Relaxed structures from a DFT study of interstitial H near the interface of Al2O3 on Ge(001)

They can include metastable forms and reference structures, such as a clean host or a free molecule. Learned potentials proposed many of the starting structures, and made any amorphous part.

A periodic cell (Al52Ge96H5O90, charge -1), relaxed in r2SCAN:
243
Lattice="11.3521 0 0 0 11.3521 0 0.9681 0.4424 29.8057" pbc="T T T"
O 8.685 8.322 0.063
Ge 2.038 1.933 0.539
Ge 4.335 4.262 0.506
Ge 4.992 10.593 0.465
Ge 9.499 9.969 0.586
Ge 7.482 1.455 0.759
Ge 10.586 4.909 0.76
Ge 0.997 6.666 0.84
Ge 7.423 7.294 0.825
Ge 3.301 0.292 1.935
Ge 5.949 2.981 1.928
Ge 0.285 3.052 1.927
Ge 3.023 5.814 1.95
Ge 11.349 8.652 1.909
Ge 5.874 8.8 1.954
Ge 8.805 5.785 2.161
Ge 8.787 0.151 2.337
Ge 1.658 10.089 3.195
Ge 4.467 7.292 3.326
Ge 7.305 4.39 3.443
Ge 4.61 1.61 3.493
Ge 10.299 1.63 3.482
Ge 1.748 4.342 3.461
Ge 10.167 7.291 3.556
Ge 7.321 10.023 3.568
Ge 3.051 8.71 4.745
Ge 0.37 0.151 4.801
Ge 0.28 5.791 4.837
Ge 5.915 5.886 4.801
Ge 5.947 0.145 4.918
Ge 3.147 2.97 4.903
Ge 8.785 3.006 4.86
Ge 8.764 8.656 4.975
Ge 1.682 7.259 6.225
Ge 4.481 10.073 6.248
Ge 1.728 1.548 6.303
Ge 7.396 1.561 6.297
Ge 4.543 4.447 6.263
Ge 10.207 4.42 6.279
Ge 7.332 7.23 6.32
Ge 10.239 10.125 6.258
Ge 3.128 0.128 7.712
Ge 8.826 0.16 7.708
Ge 0.268 2.985 7.676
Ge 5.963 3.009 7.678
Ge 8.793 5.821 7.703
Ge 3.108 5.85 7.665
Ge 0.267 8.663 7.667
Ge 5.913 8.682 7.683
Ge 4.554 1.567 9.112
Ge 10.228 1.583 9.124
Ge 1.692 4.414 9.095
Ge 7.398 4.392 9.106
Ge 10.202 7.25 9.124
Ge 4.518 7.258 9.093
Ge 1.688 10.07 9.087
Ge 7.369 10.085 9.102
Ge 6 0.179 10.547
Ge 11.661 0.155 10.499
Ge 3.081 2.953 10.514
Ge 8.796 2.977 10.54
Ge 5.973 5.841 10.461
Ge 11.639 5.829 10.544
Ge 3.087 8.656 10.498
Ge 8.773 8.664 10.54
Ge 4.553 4.408 11.819
Ge 4.502 10.089 11.87
Ge 10.219 10.131 11.889
Ge 1.677 1.532 12.004
Ge 7.431 1.574 12.02
Ge 10.244 4.358 11.952
Ge 7.339 7.222 11.954
Ge 1.692 7.283 11.974
Ge 5.929 3.057 13.305
Ge 3.167 5.788 13.255
Ge 8.817 5.787 13.322
Ge 5.861 8.678 13.301
Ge 11.617 8.778 13.35
Ge 3.135 11.442 13.389
Ge 8.941 11.523 13.423
Ge 11.546 2.873 13.459
Ge 1.799 4.318 14.64
Ge 7.346 10.094 14.606
Ge 4.652 1.5 14.717
Ge 10.189 7.311 14.678
Ge 7.452 4.324 14.776
Ge 4.472 7.212 14.754
Ge 1.643 10.159 14.916
Ge 10.127 1.625 15.154
Ge 11.76 5.886 15.828
Ge 6.446 0.5 15.98
Ge 6.261 6.059 15.984
Ge 8.557 8.578 16.022
Ge 3.112 2.795 16.096
Ge 2.778 8.364 16.153
Ge 7.943 2.47 16.368
Ge 0.574 0.436 16.565
O 7.472 7.234 16.672
O 1.492 7.06 16.826
H 11.035 5.197 16.998
O 1.778 1.906 17.087
O 6.388 3.137 17.375
O 9.113 9.498 17.372
H 5.927 11.53 17.37
O 3.585 9.122 17.472
O 3.593 3.545 17.642
O 5.78 5.847 17.716
O 8.716 2.321 18.055
O 11.723 10.987 18.081
O 6.485 9.147 18.186
Al 5.259 4.219 18.393
Al 6.611 7.343 18.539
Al 1.853 3.136 18.569
Al 1.003 6.748 18.588
Al 4.794 9.169 18.685
O 1.699 5.078 18.806
Al 7.062 2.408 18.976
O 11.422 3.048 18.979
Al 8.367 9.362 18.981
O 5.789 1.273 19.214
O 1.287 8.313 19.197
O 10.762 6.195 19.327
O 8.153 7.568 19.381
Al 11.716 9.77 19.382
Al 9.876 2.207 19.533
O 5.072 7.671 19.575
O 6.621 3.95 19.726
O 4.377 4.762 19.827
O 10.079 9.15 19.828
O 4.474 10.389 19.922
Al 11.209 4.566 20.031
O 7.723 10.646 20.033
O 2.507 2.995 20.221
Al 6.041 11.287 20.212
O 8.118 1.878 20.344
Al 2.72 4.911 20.332
Al 9.797 7.422 20.325
O 10.275 0.684 20.545
O 9.777 3.728 20.679
O 1.379 10.693 20.684
Al 5.636 4.41 21.137
O 2.967 6.561 21.08
Al 3.116 10.466 21.086
O 1.071 4.952 21.28
Al 4.538 7.481 21.265
Al 8.547 11.648 21.353
Al 11.636 0.437 21.642
Al 8.42 3.104 21.608
O 5.665 6.11 21.696
O 11.178 7.365 21.719
O 8.788 6.942 21.803
Al 2.747 2.378 21.872
Al 1.407 6.6 21.926
O 3.476 0.64 22.012
O 3.533 8.977 21.995
O 6.306 11.529 21.979
O 4.582 3.28 22.061
O 6.276 8.496 22.112
O 0.987 1.887 22.317
O 7.269 4.193 22.338
Al 7.088 6.955 22.284
O 8.838 1.656 22.568
O 8.529 10.309 22.668
Al 4.944 0.586 23.052
Al 10.043 7.073 23.052
Al 6.799 9.835 23.133
O 11.303 10.875 23.137
O 2.597 3.235 23.499
O 1.735 6.682 23.586
Al 4.318 3.434 23.82
Al 3.884 9.054 23.753
O 5.146 10.358 23.842
O 7.423 6.413 23.949
Al 9.8 10.226 23.964
Al 0.918 2.676 24.057
Al 7.128 4.561 24.104
O 10.401 5.755 24.219
O 10 8.425 24.172
O 4.865 1.805 24.308
Al 8.888 1.811 24.282
O 10.316 2.871 24.427
O 4.454 7.57 24.356
O 5.32 4.753 24.52
Al 1.086 10.903 24.546
O 7.4 2.741 24.571
O 2.626 10.008 24.627
Al 12.147 5.903 24.725
O 7.16 9.083 24.857
O 9.033 11.535 24.965
O 1.347 1.222 25.055
O 0.891 4.22 25.186
Al 9.954 4.377 25.394
Al 4.897 6.32 25.43
Al 7.665 7.424 25.387
O 11.252 10.036 25.537
O 8.175 4.692 25.675
Al 10.726 8.235 25.929
Al 5.22 1.435 26.054
O 12.027 6.96 26.135
O 6.618 11.684 26.186
Al 7.331 3.215 26.337
Al 6.468 9.928 26.32
O 9.072 7.574 26.421
Al 3.276 10.13 26.364
O 3.761 0.565 26.451
O 6.337 6.846 26.455
O 2.795 3.094 26.665
O 3.767 5.866 26.715
Al 8.438 11.641 26.715
Al 2.165 1.432 26.778
O 5.689 2.946 26.81
O 8.525 2.116 26.925
Al 0.929 3.825 26.968
O 10.464 4.026 27.049
O 2.772 8.488 26.957
O 4.903 9.57 26.954
O 1.742 10.951 27.199
Al 2.14 6.824 27.282
O 7.973 9.914 27.359
Al 11.316 10.553 27.396
O 10.068 11.755 27.44
O 11.977 2.163 27.511
Al 3.466 4.348 27.643
O 10.728 8.906 27.613
Al 10.168 2.245 27.768
O 1.775 5.08 27.876
Al 9.023 8.563 27.996
Al 6.35 6.773 28.263
Al 3.872 8.589 28.444
O 6.126 5.139 28.839
O 7.95 7.342 28.878
H 5.559 10.562 28.898
O 2.644 1.338 28.98
O 2.53 7.316 28.985
Al 2.147 11.02 28.994
O 5.236 7.762 29.07
H 10.955 5.048 29.205
O 11.792 10.797 29.24
O 9.63 2.514 29.445
O 3.917 3.758 29.402
O 3.319 9.91 29.45
H 9.356 11.029 29.51
O 7.236 0.846 29.764

A periodic cell (Al52Ge96H5O90, charge -1), relaxed in r2SCAN:
243
Lattice="11.3521 0 0 0 11.3521 0 0.9681 0.4424 29.8057" pbc="T T T"
Ge 4.408 4.203 0.483
Ge 5.039 10.559 0.473
Ge 2.035 1.957 0.556
Ge 7.556 7.717 0.625
Ge 7.491 1.408 0.698
O 9.337 8.13 0.714
Ge 10.574 4.936 0.847
Ge 1.11 6.562 0.867
Ge 10.128 9.68 1.053
Ge 3.381 0.331 1.913
Ge 6.028 2.942 1.949
Ge 0.313 3.065 1.964
Ge 3.127 5.731 1.97
Ge 5.917 8.815 2.014
Ge 8.734 5.942 2.054
Ge 8.824 0.037 2.175
Ge 0.474 8.514 2.237
Ge 4.564 7.229 3.344
Ge 10.33 1.527 3.404
Ge 7.435 4.391 3.398
Ge 1.929 10.129 3.353
Ge 4.683 1.597 3.513
Ge 1.813 4.307 3.497
Ge 10.224 7.201 3.585
Ge 7.401 10.011 3.577
Ge 0.427 0.126 4.81
Ge 8.858 2.943 4.814
Ge 6.009 5.816 4.798
Ge 3.227 8.659 4.835
Ge 6.039 0.138 4.932
Ge 3.215 2.944 4.93
Ge 0.354 5.756 4.879
Ge 8.851 8.632 4.975
Ge 1.785 1.522 6.313
Ge 7.469 1.557 6.309
Ge 10.276 4.349 6.267
Ge 4.612 4.426 6.28
Ge 1.757 7.237 6.252
Ge 7.405 7.197 6.309
Ge 4.616 10.051 6.299
Ge 10.304 10.098 6.272
Ge 8.889 0.142 7.715
Ge 0.33 2.951 7.696
Ge 6.024 2.988 7.691
Ge 3.176 5.827 7.684
Ge 8.858 5.774 7.681
Ge 0.33 8.639 7.681
Ge 6.017 8.643 7.717
Ge 3.194 11.448 7.713
Ge 4.608 1.544 9.116
Ge 10.282 1.559 9.14
Ge 1.751 4.392 9.104
Ge 7.455 4.376 9.111
Ge 4.581 7.237 9.109
Ge 10.254 7.211 9.115
Ge 1.746 10.048 9.094
Ge 7.446 10.064 9.122
Ge 3.132 2.928 10.521
Ge 8.841 2.958 10.545
Ge 6.028 5.817 10.472
Ge 11.687 5.804 10.545
Ge 3.137 8.634 10.506
Ge 8.833 8.631 10.545
Ge 0.362 11.482 10.507
Ge 6.049 11.506 10.551
Ge 4.597 4.388 11.824
Ge 4.541 10.075 11.875
Ge 10.266 10.106 11.889
Ge 1.72 1.515 12.008
Ge 7.469 1.558 12.023
Ge 10.283 4.343 11.955
Ge 7.382 7.206 11.961
Ge 1.729 7.266 11.975
Ge 5.959 3.033 13.314
Ge 3.203 5.771 13.251
Ge 8.854 5.772 13.329
Ge 5.895 8.662 13.301
Ge 11.649 8.758 13.355
Ge 3.167 11.424 13.395
Ge 8.982 11.505 13.415
Ge 11.577 2.855 13.455
Ge 1.824 4.307 14.629
Ge 7.379 10.086 14.595
Ge 4.669 1.485 14.732
Ge 10.212 7.302 14.69
Ge 7.467 4.327 14.776
Ge 4.487 7.209 14.751
Ge 1.654 10.154 14.914
Ge 10.139 1.625 15.145
Ge 11.782 5.869 15.823
Ge 6.474 0.488 15.973
Ge 6.266 6.057 15.98
Ge 8.566 8.57 16.027
Ge 3.113 2.782 16.095
Ge 2.778 8.357 16.144
Ge 7.941 2.476 16.357
Ge 0.569 0.434 16.557
O 7.466 7.239 16.674
O 1.501 7.053 16.824
H 11.057 5.17 16.987
O 1.767 1.906 17.082
O 6.36 3.135 17.357
O 9.085 9.502 17.384
H 5.986 11.504 17.369
O 3.562 9.142 17.459
O 3.57 3.552 17.636
O 5.765 5.848 17.707
O 8.691 2.326 18.047
O 11.693 11 18.078
O 6.451 9.15 18.191
Al 5.23 4.222 18.379
Al 6.572 7.345 18.538
Al 1.826 3.146 18.556
Al 0.977 6.758 18.581
Al 4.758 9.176 18.683
O 1.668 5.087 18.805
Al 7.025 2.409 18.957
O 11.392 3.058 18.962
Al 8.316 9.368 18.982
O 5.742 1.286 19.212
O 1.244 8.329 19.182
O 10.73 6.206 19.314
O 8.111 7.572 19.386
Al 11.669 9.781 19.377
Al 9.85 2.219 19.519
O 5.019 7.671 19.557
O 6.584 3.95 19.71
O 4.34 4.769 19.808
O 10.033 9.165 19.832
O 4.42 10.395 19.918
Al 11.181 4.577 20.019
O 7.667 10.661 20.03
O 2.464 3.002 20.211
Al 5.982 11.3 20.209
O 8.083 1.883 20.326
Al 2.689 4.919 20.33
Al 9.768 7.432 20.317
O 10.24 0.69 20.536
O 9.744 3.735 20.663
O 1.32 10.693 20.693
Al 5.595 4.414 21.118
O 2.936 6.565 21.092
Al 3.058 10.473 21.082
O 1.037 4.957 21.276
Al 4.506 7.502 21.261
Al 8.529 11.664 21.322
Al 8.379 3.115 21.587
Al 11.583 0.436 21.656
O 5.628 6.116 21.665
O 11.149 7.367 21.702
O 8.756 6.977 21.801
Al 2.673 2.388 21.863
Al 1.374 6.6 21.934
O 3.4 0.652 22.006
O 4.522 3.301 22.046
O 6.193 8.502 22.048
O 3.468 8.991 21.999
O 6.202 11.509 21.986
Al 7.046 6.974 22.238
O 0.918 1.9 22.31
O 7.221 4.198 22.308
O 8.784 1.666 22.554
O 8.458 10.332 22.631
Al 10.018 7.105 23.045
Al 6.705 9.866 23.048
Al 4.849 0.596 23.065
O 11.224 10.892 23.16
O 2.521 3.262 23.479
O 1.672 6.702 23.6
Al 4.241 3.465 23.794
Al 3.784 9.058 23.765
O 7.344 6.419 23.899
Al 9.699 10.244 23.941
O 5.054 10.367 23.861
Al 0.846 2.701 24.047
Al 7.059 4.576 24.07
O 9.994 8.47 24.141
O 10.345 5.786 24.222
O 4.75 1.831 24.302
Al 8.817 1.84 24.27
O 10.245 2.905 24.409
O 4.386 7.58 24.354
O 7.314 2.758 24.538
O 5.251 4.77 24.499
O 2.521 10.008 24.641
Al 0.977 10.906 24.587
Al 12.084 5.931 24.748
O 7.07 9.098 24.734
O 1.261 1.236 25.044
O 8.979 11.565 24.961
O 0.836 4.24 25.188
Al 7.553 7.455 25.307
Al 9.879 4.407 25.385
Al 4.834 6.328 25.427
O 8.098 4.705 25.645
O 11.168 10.052 25.622
Al 10.655 8.266 25.948
Al 5.088 1.483 26.049
O 6.502 0.409 26.103
Al 6.312 10.001 26.128
O 11.956 6.986 26.166
Al 7.241 3.235 26.303
O 8.972 7.621 26.3
O 6.286 6.857 26.428
Al 3.164 10.135 26.374
O 3.651 0.574 26.46
O 2.715 3.085 26.674
O 3.711 5.866 26.71
Al 8.327 11.667 26.691
Al 2.053 1.435 26.758
O 5.592 2.991 26.798
O 8.457 2.139 26.871
O 4.814 9.584 26.872
Al 12.21 3.838 26.97
O 10.395 4.051 27.035
O 2.689 8.495 26.984
O 7.802 9.954 27.149
O 1.622 10.97 27.229
Al 2.091 6.823 27.308
O 11.875 2.16 27.483
Al 11.178 10.546 27.508
Al 3.428 4.337 27.63
O 9.903 11.734 27.58
O 10.525 8.91 27.683
Al 10.078 2.266 27.754
Al 8.785 8.638 27.808
O 1.733 5.079 27.875
Al 6.39 6.776 28.251
Al 3.871 8.598 28.417
O 6.164 5.14 28.821
O 8.031 7.327 28.798
H 5.584 10.474 28.934
O 2.555 1.364 29.025
O 2.559 7.305 29.005
O 5.269 7.798 29.012
Al 2.116 11.037 28.989
H 11.091 5.066 29.24
O 11.765 10.747 29.323
O 9.569 2.608 29.413
O 3.932 3.753 29.387
H 8.507 9.52 29.419
O 3.307 9.932 29.406
O 7.296 0.769 29.682

A periodic cell (Al52Ge96H5O90, charge -1), relaxed in r2SCAN:
243
Lattice="11.3521 0 0 0 11.3521 0 0.9681 0.4424 29.8057" pbc="T T T"
O 8.502 8.721 0.066
Ge 4.358 4.242 0.512
Ge 5.006 10.505 0.486
H 10.346 1.175 0.561
Ge 7.38 1.533 0.555
Ge 2.021 1.964 0.576
Ge 10.603 4.872 0.803
Ge 1.053 6.568 0.832
Ge 7.42 7.452 0.847
Ge 9.866 9.672 0.845
Ge 9.306 0.538 1.567
Ge 3.325 0.299 1.902
Ge 5.917 2.925 1.953
Ge 3.087 5.807 1.967
Ge 0.358 3.101 2.052
Ge 8.822 5.857 2.115
Ge 0.182 8.459 2.131
Ge 5.919 8.872 2.103
Ge 1.714 10.129 3.24
Ge 4.49 7.307 3.342
Ge 7.309 4.409 3.382
Ge 7.564 10.269 3.366
Ge 4.601 1.566 3.534
Ge 10.299 1.629 3.47
Ge 1.814 4.394 3.521
Ge 10.136 7.224 3.676
Ge 0.327 0.133 4.816
Ge 8.751 2.981 4.827
Ge 5.918 5.872 4.795
Ge 3.07 8.698 4.776
Ge 6.01 0.084 4.862
Ge 3.161 2.958 4.933
Ge 0.298 5.768 4.912
Ge 8.702 8.724 4.918
Ge 4.516 10.078 6.24
Ge 1.712 1.534 6.301
Ge 7.361 1.552 6.286
Ge 4.56 4.436 6.279
Ge 10.193 4.368 6.277
Ge 7.342 7.239 6.291
Ge 1.684 7.268 6.265
Ge 10.219 10.085 6.266
Ge 3.13 0.116 7.699
Ge 8.818 0.161 7.691
Ge 0.258 2.958 7.689
Ge 5.963 2.998 7.694
Ge 3.117 5.842 7.675
Ge 8.786 5.809 7.678
Ge 0.259 8.661 7.693
Ge 5.915 8.663 7.677
Ge 4.541 1.558 9.113
Ge 10.216 1.562 9.131
Ge 1.688 4.404 9.092
Ge 7.401 4.388 9.106
Ge 10.192 7.227 9.122
Ge 4.522 7.251 9.101
Ge 1.69 10.069 9.093
Ge 7.366 10.079 9.091
Ge 5.993 0.168 10.541
Ge 3.072 2.943 10.517
Ge 8.791 2.968 10.54
Ge 5.973 5.831 10.464
Ge 11.632 5.816 10.543
Ge 3.084 8.649 10.499
Ge 8.765 8.655 10.533
Ge 11.654 11.496 10.505
Ge 4.547 4.399 11.819
Ge 4.496 10.084 11.87
Ge 10.21 10.119 11.889
Ge 1.667 1.526 12.008
Ge 7.421 1.565 12.017
Ge 10.237 4.347 11.953
Ge 7.333 7.217 11.954
Ge 1.684 7.277 11.97
Ge 5.921 3.047 13.306
Ge 3.16 5.782 13.25
Ge 8.81 5.78 13.321
Ge 5.853 8.673 13.3
Ge 11.609 8.77 13.35
Ge 3.128 11.437 13.389
Ge 8.931 11.516 13.423
Ge 11.535 2.866 13.464
Ge 1.792 4.313 14.635
Ge 7.336 10.089 14.606
Ge 4.643 1.493 14.721
Ge 4.462 7.209 14.749
Ge 10.181 7.305 14.677
Ge 7.446 4.315 14.775
Ge 1.632 10.155 14.914
Ge 10.113 1.622 15.16
Ge 11.752 5.88 15.822
Ge 6.437 0.493 15.985
Ge 6.25 6.054 15.973
Ge 8.548 8.574 16.018
Ge 3.102 2.793 16.094
Ge 2.768 8.361 16.149
Ge 7.927 2.466 16.385
Ge 0.563 0.436 16.562
O 7.459 7.231 16.667
O 1.482 7.058 16.82
H 11.03 5.191 16.995
O 1.762 1.91 17.086
O 6.378 3.123 17.372
O 9.098 9.5 17.367
H 5.915 11.519 17.373
O 3.569 9.125 17.468
O 3.583 3.545 17.637
O 5.761 5.845 17.702
O 8.7 2.312 18.079
O 11.712 10.989 18.08
O 6.473 9.15 18.177
Al 5.247 4.218 18.385
Al 6.597 7.342 18.523
Al 1.836 3.142 18.565
Al 0.985 6.741 18.578
Al 4.783 9.17 18.677
O 1.689 5.079 18.799
Al 7.053 2.415 18.997
O 11.404 3.053 18.984
Al 8.344 9.371 18.973
O 5.768 1.295 19.242
O 1.263 8.306 19.191
O 10.743 6.187 19.322
O 8.135 7.573 19.372
Al 11.698 9.767 19.374
Al 9.863 2.21 19.553
O 5.061 7.67 19.561
O 6.61 3.972 19.698
O 4.364 4.756 19.823
O 10.059 9.157 19.817
O 4.458 10.386 19.919
Al 11.195 4.565 20.044
O 7.701 10.662 20.023
O 2.493 3 20.215
Al 6.019 11.292 20.214
Al 2.71 4.919 20.325
Al 9.781 7.428 20.305
O 8.101 1.893 20.384
O 10.254 0.682 20.556
O 9.786 3.712 20.721
O 1.362 10.686 20.681
Al 5.638 4.407 21.121
O 2.962 6.573 21.062
Al 3.098 10.462 21.084
O 1.066 4.969 21.278
Al 4.536 7.491 21.256
Al 8.527 11.653 21.362
Al 11.62 0.426 21.642
Al 8.442 3.082 21.675
O 5.645 6.106 21.687
O 11.169 7.383 21.69
O 8.777 6.961 21.793
Al 2.738 2.368 21.855
Al 1.404 6.628 21.902
O 3.463 0.636 22.007
O 3.51 8.978 22.001
O 6.278 11.505 21.99
O 4.6 3.262 22.055
O 6.232 8.486 22.085
O 0.978 1.878 22.3
O 7.276 4.223 22.3
Al 7.073 6.953 22.257
O 8.821 1.618 22.628
O 8.499 10.273 22.626
Al 10.045 7.089 23.024
Al 4.919 0.585 23.062
Al 6.759 9.832 23.098
O 11.291 10.856 23.138
O 2.588 3.237 23.469
O 1.723 6.732 23.564
Al 4.307 3.431 23.803
Al 3.846 9.05 23.763
O 7.384 6.421 23.926
Al 9.767 10.201 23.901
O 5.116 10.353 23.852
Al 0.9 2.69 24.02
Al 7.092 4.575 24.062
O 10.406 5.773 24.182
O 10.012 8.43 24.156
O 4.819 1.798 24.327
Al 8.869 1.813 24.375
O 10.318 2.901 24.365
O 4.426 7.577 24.389
O 7.331 2.771 24.483
O 5.287 4.757 24.524
O 2.598 10.023 24.636
Al 1.048 10.904 24.563
Al 12.152 5.923 24.696
O 7.127 9.071 24.815
O 9.051 11.464 24.942
O 1.325 1.235 25.034
O 0.914 4.239 25.149
Al 9.939 4.404 25.326
Al 4.875 6.318 25.449
Al 7.627 7.42 25.363
O 8.164 4.699 25.619
O 11.246 10.032 25.589
Al 10.705 8.232 25.92
Al 5.208 1.434 26.065
O 12.014 6.969 26.114
O 6.611 11.683 26.151
Al 7.346 3.209 26.254
Al 6.419 9.928 26.254
O 9.037 7.581 26.387
Al 3.239 10.153 26.368
O 3.734 0.586 26.484
O 8.661 2.071 26.503
O 6.328 6.841 26.466
O 2.761 3.107 26.699
O 3.738 5.88 26.736
Al 8.439 11.579 26.662
Al 2.117 1.447 26.751
O 5.758 2.903 26.839
Al 0.896 3.852 26.93
O 4.87 9.576 26.925
O 10.448 4.077 26.977
O 2.726 8.519 26.968
O 1.693 10.998 27.206
Al 2.105 6.851 27.278
O 7.921 9.901 27.293
O 11.902 2.175 27.445
Al 11.268 10.522 27.44
Al 10.106 2.287 27.644
O 10.683 8.858 27.629
O 9.973 11.715 27.605
Al 3.395 4.381 27.675
O 1.72 5.107 27.871
Al 8.968 8.601 27.941
Al 6.374 6.788 28.282
Al 3.867 8.608 28.428
O 6.196 5.163 28.891
O 7.973 7.427 28.908
H 5.588 10.446 28.927
O 2.519 1.377 29.043
O 9.125 2.787 29.037
O 2.51 7.342 28.984
O 5.219 7.76 29.046
Al 2.138 11.034 28.986
O 11.821 10.577 29.241
H 11.001 4.942 29.254
O 3.908 3.786 29.394
O 3.335 9.944 29.426
O 7.268 0.714 29.723
